hydroxylated α-cristobalite SiO2(101) (single silanols, 4.9 OH/nm²), band of the wag of CH2 bonded to two C (mixed with the bend of CH bonded to two C and Ru; the higher in wavenumber of 2 such; one mode per cell) at the reacting site after the step Ru(chd)(CO)3 → Ru(chd)(CO)2* + CO (chd = 1,3-cyclohexadiene), 1.6 nm² cell | r2SCAN+rVV10 (remark: not checked against measurements; the product may have lower forms) | absolute IR intensity A per cell (E-field perpendicular to the surface): 0.1 km/mol